First-principles data

1. Pd15PtIn4 [P4/mmm]: r2SCAN intraband plasma frequency 3.72 eV, rms band velocity at the Fermi level 3.13 ×10⁵ m/s, ρ·λ 13.7 ×10⁻¹⁶ Ω m², minimum plasma energy ħω_p 3.01 eV, max. plasma freq. 4.02 eV, ρ × λ (best axis) 11.7 ×10⁻¹⁶ Ω m²
2. Sr5CaMg6 [#71]: r2SCAN intraband plasma frequency 4.05 eV, rms band velocity at the Fermi level 5.15 ×10⁵ m/s, ρ·λ 16.7 ×10⁻¹⁶ Ω m², minimum plasma energy ħω_p 3.76 eV, max. plasma freq. 4.31 eV, ρ × λ (best axis) 14.9 ×10⁻¹⁶ Ω m²